DFT-HSE06 run on o-hafnium oxide in Pca21, Sc-Ta pair (Sc_Hf–Ta_Hf), charge +1, spin 1/2, about C1 symmetry, nucleus: O with 3 Hf at 2.01 to 2.23 Å, 2.57 Å from the atom with the most spin (remark: the electron may be partly the host's own) finished: p-orbital spin population in the atom's PAW sphere = 0.075 electrons